Task: estimate the DFT (PBEsol) result for the (110) VPd surface in No. 123 (3.8 Å thick film).
Answer: nearest-neighbor distance averaged over all atoms 2.477 Å, height difference between the highest and lowest nuclei in the film 1.829 Å and closest atom–atom distance 2.400 Å

Task: estimate the HSE06 hybrid DFT result for the (11-20) surface of InB3N4 in P3m1 (4.1 Å film).
Answer: nearest-neighbor distance averaged over all atoms 1.562 Å, height difference between the highest and lowest nuclei in the film 3.546 Å and closest atom–atom distance 1.419 Å